Calculated properties

Q: What does RPBE on r2SCAN geometries give for Zn on Zr's site at the I2 stacking fault on (0001) in Zr (P63/mmc) (remark: not checked against measurements)?
A: The ΔE_seg (site adjacent to the fault plane, nearest position, negative = segregation favored) is -0.087 eV and the segregation energy at the lowest-energy site near the fault (negative = bound) is -0.109 eV.